{"compound": "low-density amorphous InGaZnO4 (5.53 g/cm³)", "system": "O atom (bonded to 3 In at 2.06 to 2.18 Å), defect-free, quenched sample 3", "method": "DFT-r2SCAN", "remark": "such values missed their lab check; a learned potential made the glass", "¹⁷O quadrupolar coupling constant C_Q [MHz]": 4.09, "ηQ": 0.39}